transition-state theory on r2SCAN+rVV10 predicts that one Kr atom in Si28B6P4O75 model of BPSG with three B and two P for every 14 Si (at the limiting constriction of one cell, ringed by 5 Si, 1 B, 1 P and 7 O atoms, centre 2.05 Å from the nearest atom of the unperturbed matrix, nearest contact Kr–O at 2.66 Å) (remark: not checked against measurements; the glass is a bond-switching model; uncertain by an order of magnitude or more; a real film may be far more permeable) has a log10 of the permeability in mol/(m s Pa) (that cell's, dilute gas, 25 °C) of -40.4, a log10 of the permeability in mol/(m s Pa) (that cell's, dilute gas, 200 °C) of -30.7, a log10 of the permeability in mol/(m s Pa) (that cell's, dilute gas, 400 °C) of -25.8 and a log10 of the permeability in mol/(m s Pa) (that cell's, dilute gas, 900 °C) of -20.8.

DFT-PBEsol gives Nb7As4 (space group #12) (r2SCAN-optimized geometry with lattice parameters b < c < a) a mean Fermi velocity of 2.83 ×10⁵ m/s.

r2SCAN+rVV10 gives the band of the rock of CH3 bonded to C (mixed with the N-C stretch of CH2 bonded to C and N; the 2nd highest in wavenumber of 3 such; 3 modes per cell) at the reacting site after the step O-H* + Hf(NEtMe)4 → O-Hf(NEtMe)3* + HNEtMe on Si(100)-2×1 saturated with one OH and one H per dimer (OH groups aligned on one side of the row) (cell covering 1.2 square nanometres) (remark: the product may have lower forms) a harmonic wavenumber (intensity-weighted mean) of 890 cm-1 and a harmonic wavenumber with D in place of H of 734 cm-1.

RPBE//rev-vdW-DF2 gives the reaction CH3C(N)(O)N* → CH3C(O)N* + N* on Cu(111) an activation barrier from the adsorbed reactant of 0.04 eV.

DFT-r2SCAN gives an O atom (bonded to 1 In, 1 Ga and 2 Zn; 2.71 Å from the defect) at an O vacancy holding one H (charge +1; as H on metal; the missing O was bonded to 2 In and 2 Zn; nearest metals Zn at 1.7 Å, Zn at 2.0 Å, In at 2.1 Å, In at 3.0 Å and In at 3.5 Å) in a-InGaZnO4 (cooling rate 270 K/ps) (remark: not checked against measurements; a learned potential made the glass; without the cell's charged background, about 0.2 eV higher per unit of positive charge; with the core hole its sign may differ) an initial-state O 1s binding-energy shift (relative to its element's mean in the defect-free film) of 0.40 eV and an initial-state O 1s binding-energy shift (relative to the same atom without the defect) of 0.35 eV.

r2SCAN+rVV10//rev-vdW-DF2 gives the reaction RhCp(CO)2* → RhCp(CO)* + CO* on Rh(111) (remark: the same calculation in rev-vdW-DF2 missed its lab check; it probably has a faster way to split; the slab's lower magnetic state isn't used) an activation barrier from the adsorbed reactant of 0.04 eV and an energy of the transition state relative to the gas-phase reactant of -3.60 eV.

DD-PBE0 on r2SCAN geometries gives an Mo atom dissolved interstitially in amorphous HfAl2O5 (q = +4, EF = Eg/2 above the VBM, average of the lowest-energy sites of all cells) (remark: not checked against measurements; a learned potential made the glass; the glass settled further in some cells; this method may prefer other sites) a solution energy (against a free Mo atom) of -3.58 eV.

RPBE on r2SCAN+rVV10 geometries predicts that a T-phase (P4mm) KNbO3 (001) layer between two grounded Al (001) contacts (16 cation planes thick, ending in NbO2 below and KO above, fcc Al strained to fit the film, abrupt single-domain model, at the top electrode) (remark: the same calculation in r2SCAN+rVV10 missed its lab check; an electrode reconstructed; sensitive to the k-mesh; carriers spilled into the film in r2SCAN+rVV10, so barriers and fields reflect a pinned band edge, not the interface; includes any change in the interface's bonding) has a change in the electron barrier on polarization switching (pointing away from the electrode minus toward it) of 0.28 eV.

r2SCAN+rVV10 predicts that Pca21-phase Hf0.5Zr0.5O2 doped with 6.25% Gd and 6.25% Sc (cation-site basis) and containing 3.12% compensating O vacancies (O-site basis) (relaxed lattice parameters and positions (zero stress), one Hf14Zr14Gd2Sc2O62 SQS, no configurational averaging) (remark: the polar phase is strongly distorted) has a density of 7.936 g/cm³ and an effective polar phonon frequency of 275 cm-1.

DFT-r2SCAN predicts that an O atom (of a hydroxyl; neighbours In at 2.07 Å (which has 5 O), Zn at 2.15 Å (4 O); H at 0.976 Å; 0.98 Å from the defect) at an O vacancy holding two H (charge +2; as one H on metal and a hydroxyl; the missing O was bonded to 2 In and 2 Zn; nearest metals Zn at 1.9 Å, In at 2.2 Å, In at 2.2 Å, Zn at 2.6 Å and Zn at 3.5 Å) in amorphous mixed oxide of indium, gallium and zinc in the atomic proportions 2:1:1 (remark: such values missed their lab check; a learned potential made the glass) has a quadrupole coupling C_Q of ¹⁷O of -5.67 MHz and a field-gradient asymmetry η of 0.84.

LC-ωPBE-D3(BJ)/SMD//B3LYP-D4 gives the aqueous reaction SiF3-NHSiH3 + HF2⁻ (Si–N scission, SiN_x cluster model) (3 additional explicit water molecules, 1 M etchant, associative mechanism) (remark: this method missed its lab check; ωB97M-V's Si-N barriers are far below those from measured etch rates) a Gibbs energy barrier at 25 °C (largest rise from the reactants or any minimum reached first, even off the path) of 29.8 kJ/mol and a log10 of the Eyring rate per bond in s⁻¹ (25 °C, 1 mol/L of etchant) of 7.6.

RPBE + defect scattering theory predicts that Mg at the Si position (Mg(Si)) in CoSi2 (space group #225) (remark: not checked against measurements) has a residual resistivity in the dilute limit of 7.19 μΩ cm per at.%.

harmonic transition-state theory on r2SCAN+rVV10//rev-vdW-DF2 gives the reaction Ru(dmbd)* + O* → Ru(CH3C(CH)C(CH2)CH3)* + OH* on Ru(0001) (dmbd: 2,3-dimethylbutadiene) (remark: the same calculation in rev-vdW-DF2 missed its lab check on barriers) a log10 of the forward rate constant in s⁻¹ (200 °C, per site at unit coverages) of -4.8, a log10 of the forward rate constant in s⁻¹ (300 °C, per site at unit coverages) of -1.7, a log10 of the forward rate constant in s⁻¹ (400 °C, per site at unit coverages) of 0.5 and a log10 of the backward rate constant in s⁻¹ (300 °C, per site at unit coverages) of 2.5.

harmonic transition-state theory on rev-vdW-DF2 predicts that the reaction Ti(CH3)(Cp)* → Ti(Cp)* + CH3* on Si-terminated C49-TiSi2(021) (axes a < c < b) (remark: this method missed its lab check on barriers) has a log10 of the forward rate constant in s⁻¹ (200 °C) of 9.6, a log10 of the forward rate constant in s⁻¹ (300 °C) of 10.1, a log10 of the forward rate constant in s⁻¹ (400 °C) of 10.5 and a log10 of the backward rate constant in s⁻¹ (300 °C, per site at unit coverages) of -1.1.

r2SCAN+rVV10 predicts that the band of the Hf-Cl stretch of Cl bonded to Ge and Hf (one mode per cell) at the reacting site after the step HfCl4 → HfCl3* + Cl* on bare buckled-dimer Ge(100)-p(2×2) surface (cell covering 1.3 square nanometres) (remark: the product may have lower forms) has a mean length of the stretching bonds of 2.442 Å, a Cartesian force constant between the bond's two atoms (along the bond) of 8.5 eV/Å² and a share of the named motion in the band of 78 %.

DFT-r2SCAN gives an extra Ga atom in borosilicate glass with four B to 15 Si (charge +1, mean over cells' lowest sites) (remark: this method missed its lab check; the glass is a bond-switching model) a distance from Ga to its nearest atom of 2.50 Å.

RPBE-D3(0) on r2SCAN+rVV10 geometries gives one H2 molecule on free-standing pristine monolayer InSe (remark: r2SCAN+rVV10 missed its lab check on the few such cases measured; partly strain, at r2SCAN+rVV10's lattice constant) an energy relative to the free gas (at the transition state for passing through) of 1.78 eV, a barrier to pass through the sheet from its physisorption well of 1.83 eV and a barrier from its well within the opening to the highest point of its way through of 1.20 eV.

optB88-vdW//rev-vdW-DF2 gives CH3N(C)CH* → CH3NC* + CH* on Ni(111) (remark: the same calculation in rev-vdW-DF2 missed its lab check) an activation barrier from the adsorbed reactant of 0.42 eV.

PBE0-D4//rev-vdW-DF2 predicts that solid Al2(dmae)2(Me)4 (molecular crystal, space group Pccn, 4 formula units per primitive cell, hypothetical packing copied from the In analogue) (remark: the same calculation in rev-vdW-DF2 missed its lab check on differences between like compounds; melting and decomposition are ignored; this method overstates metal-organics' vapor pressures, on average over tenfold) has a log10 of the vapor pressure in Pa (25 °C) of -0.2, a log10 of the vapor pressure in Pa (75 °C) of 2.3, a log10 of the vapor pressure in Pa (125 °C) of 4.2, a log10 of the vapor pressure in Pa (175 °C) of 5.6 and a sublimation temperature at a vapor pressure of 1 Torr of 344 K.

r2SCAN on HSE06 geometries gives a C–O defect pair (C(Si)–O(N)) in beta-Si3N4 (charge -2, spin 1/2, on the N site with 3 Si at a mean 1.74 Å, about C1 symmetry, nucleus: O with 2 Si at 1.59 to 1.64 Å, part of the defect, 2.4 Å from the atom with the most spin) a quadrupole coupling eQVzz/h of ¹⁷O of -4.89 MHz and a net spin on the atom (in its Voronoi cell) of 0.029 electrons.

ωB97M-V//PBE0-D3(BJ) gives the gas-phase reaction TeF2 + NH3 → TeF(NH2) + HF (remark: not checked against measurements; the barrier from the reactants' complex may be much higher) an activation enthalpy at 298 K (one step, from separated reactants) of 63.1 kJ/mol, a Gibbs energy of activation at 298 K and 1 bar (one step, from separated reactants) of 109 kJ/mol, a Gibbs energy of activation at 500 K and 1 bar (one step, from separated reactants) of 140 kJ/mol and a Gibbs energy of activation at 700 K and 1 bar (one step, from separated reactants) of 171 kJ/mol.

PBE0-D3(BJ)/SMD//B3LYP-D4 predicts that the aqueous cleavage of the In-O bond of In(OH)2(H2O)-OZn(OH)(H2O)2 (a cluster model of an oxide of In, Ga, Zn or Sn, such as IGZO or ITO) by H3PO4 (3 additional explicit waters, etchant concentration 1 mol/L, via initial coordination of the entering group to the metal) (remark: this method missed its lab check; includes the metal's uptake of water; the metal may hold too few waters; forms with a further bridge, which can be much lower, were left out) has a Gibbs energy of the reactant complex relative to the separated reactants (25 °C) of -55.6 kJ/mol, a Gibbs energy of the first transition state relative to the separated reactants (In-O forms, 25 °C) of -32.4 kJ/mol, a Gibbs energy of the first intermediate relative to the separated reactants (with the bond whole and a new group other than water on the metal, 25 °C) of -72.3 kJ/mol, a Gibbs energy of the second intermediate relative to the separated reactants (with the bond whole and a new group other than water on the metal, 25 °C) of -55.3 kJ/mol, a Gibbs energy of the third transition state relative to the separated reactants (In-O breaks, 25 °C) of -48.0 kJ/mol and a Gibbs energy of the product complex relative to the separated reactants (25 °C) of -60.7 kJ/mol.

DFT-r2SCAN predicts that an O atom (bonded to 3 In at 2.05 to 2.07 Å) in In2O3 with an amorphous structure (melt-quench model no. 3, without defects) (remark: such values missed their lab check; a learned potential made the glass) has a quadrupole coupling C_Q of ¹⁷O of 3.60 MHz and a field-gradient asymmetry η of 0.29.

PBEsol ΔSCF on r2SCAN+rVV10 geometries gives a C atom (in C2F3O; bonded to O and C, and to Si and Ni of the surface) of reacted CF3COOH (split into OH (on Si) and C2F3O (on Ni and Si)) on bare, unpassivated NiSi(010) (space group No. 62, Pnma setting, b shortest) (surface coverage 0.89 nm⁻²) (remark: not checked against measurements; the thin slab distorts; the surface is metastable, as it has a lower form; other products may be lower) a core-level C 1s binding-energy shift (relative to C bonded to 2 O and C in gaseous CF3COOH, after adding the adsorbate-free surface's work function) of -6.87 eV.